Crystal & Case & Theory & Remark & Mean static electronic polarisability [Å^3] \\
\hline
gaseous CoHF2 & name: difluorohydridocobalt & ωB97M-V without VV10//ωB97X-D3(BJ) & not checked against measurements & 4.19 \\
gaseous RhCp(CO)2 & name: dicarbonyl(cyclopentadienyl)rhodium & ωB97M-V without VV10//ωB97X-D3(BJ) & not checked against measurements & 17.3 \\
gaseous MoFCl & name: chlorofluoromolybdenum & ωB97M-V without VV10//ωB97X-D3(BJ) & not checked against measurements & 8.49 \\
gaseous Sn(O)Me2 & name: dimethyloxotin & ωB97M-V without VV10//ωB97X-D3(BJ) & not checked against measurements & 10.3 \\
gaseous Ti(OtBu) & name: (tert-butoxo)titanium & ωB97M-V without VV10//ωB97X-D3(BJ) & not checked against measurements; a ground state's spin is unsure & 22.1 \\
gaseous W(NH2) & name: amidotungsten & ωB97M-V without VV10//ωB97X-D3(BJ) & not checked against measurements; a ground state's spin is unsure & 12.5 \\
gaseous SiOFBr & name: bromofluorooxosilicon & ωB97M-V without VV10//ωB97X-D3(BJ) & not checked against measurements & 6.95 \\
gaseous AlHI2 & name: hydridodiiodoaluminium & ωB97M-V without VV10//ωB97X-D3(BJ) & not checked against measurements & 14.4 \\
gaseous SiMe2(NEtMe) & name: (ethylmethylamido)dimethylsilicon & ωB97M-V without VV10//ωB97X-D3(BJ) & not checked against measurements & 16.3 \\
gaseous Co(CO)(NO)(PH3) & name: carbonyl(nitrosyl)(phosphine)cobalt & ωB97M-V without VV10//ωB97X-D3(BJ) & not checked against measurements; spin-contaminated & 13.7 \\
gaseous GeMe(vinyl) & name: methyl(vinyl)germanium & ωB97M-V without VV10//ωB97X-D3(BJ) & not checked against measurements & 11.3 \\
gaseous Mg(OMe)2 & name: dimethoxomagnesium & ωB97M-V without VV10//ωB97X-D3(BJ) & not checked against measurements & 8.22 \\
gaseous SiMe2(NH2) & name: amidodimethylsilicon & ωB97M-V without VV10//ωB97X-D3(BJ) & not checked against measurements & 10.5 \\
gaseous [LiCl]2 & name: lithium chloride dimer & ωB97M-V without VV10//ωB97X-D3(BJ) & not checked against measurements & 7.06 \\
gaseous ZrCl3(O2CH) & name: trichloro(formato)zirconium & ωB97M-V without VV10//ωB97X-D3(BJ) & not checked against measurements & 14.5 \\
gaseous TaCl4(NHtBu) & name: (tert-butylamido)tetrachlorotantalum & ωB97M-V without VV10//ωB97X-D3(BJ) & not checked against measurements & 23.7 \\
gaseous ZnEt(OSiH3) & name: ethyl(siloxo)zinc & ωB97M-V without VV10//ωB97X-D3(BJ) & not checked against measurements & 11.9 \\
gaseous Hf(NMe2) & name: (dimethylamido)hafnium & ωB97M-V without VV10//ωB97X-D3(BJ) & not checked against measurements & 18.8 \\
gaseous AlO(OH) & name: hydroxooxoaluminium & ωB97M-V without VV10//ωB97X-D3(BJ) & not checked against measurements & 5.16 \\
gaseous InH2(OiPr) & name: dihydrido(isopropoxo)indium & ωB97M-V without VV10//ωB97X-D3(BJ) & not checked against measurements & 12.1 \\
gaseous VI2 & name: vanadium diiodide & ωB97M-V without VV10//ωB97X-D3(BJ) & not checked against measurements & 15.8 \\
gaseous Al(SiMe3)Cl2 & name: dichloro(trimethylsilyl)aluminium & ωB97M-V without VV10//ωB97X-D3(BJ) & not checked against measurements & 18.1 \\
gaseous TeOF2 & name: difluorooxotellurium & ωB97M-V without VV10//ωB97X-D3(BJ) & not checked against measurements & 5.78 \\
gaseous PHBr & name: bromohydridophosphorus & ωB97M-V without VV10//ωB97X-D3(BJ) & not checked against measurements & 7.43 \\
gaseous V(SiH3)Cl3 & name: trichloro(silyl)vanadium & ωB97M-V without VV10//ωB97X-D3(BJ) & not checked against measurements & 17.0 \\
gaseous Ir(PF3)3 & name: tris(trifluorophosphine)iridium & ωB97M-V without VV10//ωB97X-D3(BJ) & not checked against measurements & 16.7 \\
gaseous HfCl(NMe2)2 & name: chlorobis(dimethylamido)hafnium & ωB97M-V without VV10//ωB97X-D3(BJ) & not checked against measurements & 20.2 \\
gaseous GeMe3(NH2) & name: aminotrimethylgermane & ωB97M-V without VV10//ωB97X-D3(BJ) & not checked against measurements & 11.8 \\
gaseous SiCl3(NHMe) & name: trichloro(methylamino)silane & ωB97M-V without VV10//ωB97X-D3(BJ) & not checked against measurements & 12.6 \\
gaseous ZrFCl & name: chlorofluorozirconium & ωB97M-V without VV10//ωB97X-D3(BJ) & not checked against measurements & 12.8 \\
gaseous Sn(vinyl)2 & name: divinyltin & ωB97M-V without VV10//ωB97X-D3(BJ) & not checked against measurements & 14.8 \\
gaseous Mo(NH2) & name: amidomolybdenum & ωB97M-V without VV10//ωB97X-D3(BJ) & not checked against measurements; a structure keeps a stray imaginary mode & 11.2 \\